Q: What does rev-vdW-DF2 give for SrCaBr4 [R-3m]?
A: The heat of formation is -2.35 eV/atom.

Q: What does PBE+D3(BJ) give for the point defect v_Hf⁰ (next to 6 Se) in ordered HfSe₁.₅Te₀.₅ [P2₁/m] (24-atom host supercell, chemical potentials taken from the elemental phases)?
A: The defect formation energy is 6.11 eV.

Task: estimate the CHGNet 0.3.0 (machine-learned potential) result for HfWO₄ [Cmmm] (remark: doubtful: it relaxed to a cell whose proportions differ from the given one's by over 8%).
Answer: volume per atom 12.7 Å³/atom

Q: What does r2SCAN+rVV10 give for the CsBiF₆(11-20) surface [R-3] (film 12.4 angstroms in thickness) (remark: doubtful: it includes the strain energy of another functional's geometry)?
A: The γ_surf is 0.17 J/m².

Task: estimate the PET-OMAD-S+D3(BJ) (machine-learned potential) result for CaCdZn2Br8 [P-1].
Answer: incompressibility 26 GPa

Q: What does PBEsol give for the WRuO₄(010) surface [Cmmm] (film 3.4 angstroms in thickness)?
A: The γ_surf is 0.90 J/m².

Q: What does HSE03 give for the (010) surface of SnGe2Te3 [Cm] (4.2 Å film)?
A: The theoretical smallest direct gap is 0.977 eV.

Q: What does PBE+D3(BJ) give for a neutral Re interstitial in MoReS3Te [P3m1] (24-atom cell, from the pure elements)?
A: The defect formation energy is 2.92 eV.